Task: estimate the DFT-r2SCAN result for monoclinic B2Na2O10TeY2 in P21/c.
Answer: magnetic moment 0.00 μB per atom

Q: What does r2SCAN+U give for triclinic K9Ni5O19Sn5 in P1?
A: The calculated lowest direct bandgap is 2.70 eV and the calculated Eg (with SOC) is 2.67 eV.

Q: What does DFT-r2SCAN give for the hydrogen interstitial in rhombohedral B6NbTa2 in R-3m?
A: The binding energy for single-H insertion is -0.67 eV, the relaxation volume of one H interstitial is 1.4 Å^3 and the change in total cell magnetisation on addition of one hydrogen atom is 0.00 Bohr magnetons.

Q: What does DFT-r2SCAN give for monoclinic Al3Ga6InMg5Te20 in C2?
A: The formation enthalpy is -0.64 eV/atom.

Q: What does r2SCAN+rVV10 give for cubic Ir3O8Sr2 in P4132?
A: The bulk modulus is 101 GPa.

In the lab, GeSe2 (P21/c) shows a band gap of 2.5 eV (crystalline).
Task: estimate the DD-RSH-CAM with spin-orbit coupling result for beta-GeSe2.
Answer: calculated bandgap 2.94 eV

Q: What does r2SCANh give for In2GeTe6 in C2/c?
A: The formation enthalpy is -0.21 eV/atom.

Q: What does r2SCAN+rVV10 give for cubic IrPrTe (100) in F-43m?
A: The E_vac − EF is 3.70 eV.

Task: estimate the DFT-r2SCAN result for the (100) surface of ScCu14Al in Amm2 (remark: on the ScCu7 side of (100), next to Cu and Sc).
Answer: DFT-r2SCAN energy of side-by-side NH3 dissociation products -1.55 eV

Task: estimate the DFT-HSE06 result for monoclinic N2NaNb in P2/c.
Answer: magnetic moment 0.00 μB per atom

As measured, GeNb3 (β-W type, Pm-3n) has a density of 8.47 g/cm³ (X-ray density).
Task: estimate the DFT-r2SCAN result for triclinic GeNb3 in P1.
Answer: density ρ 8.31 g/cm^3, energy above the convex hull of competing phases 71 meV/atom, E_coh 6.11 eV/atom and D(EF) 0.66 per eV per atom

Q: What does DFT-r2SCAN give for monoclinic GaGe2Li5O8 in P21?
A: The magnetic moment is 0.00 μB per atom.

Task: estimate the r2SCAN+rVV10 result for tetragonal As2MgTeY2 (001) in P4/nmm.
Answer: E_vac − EF 4.82 eV

Task: estimate the DFT-r2SCAN result for monoclinic Ge2Hf3O12Si in C2/c.
Answer: formation enthalpy -3.01 eV/atom

Task: estimate the DFT-r2SCAN result for MgZnGeSeBrCl3 in P3m1.
Answer: formation enthalpy -1.28 eV/atom

Q: What does DFT-r2SCAN give for Ta2WCu in P4/nmm?
A: The density ρ is 15.91 g/cm^3, the energy above the convex hull of competing phases is 17 meV/atom, the E_coh is 6.99 eV/atom and the D(EF) is 0.55 per eV per atom.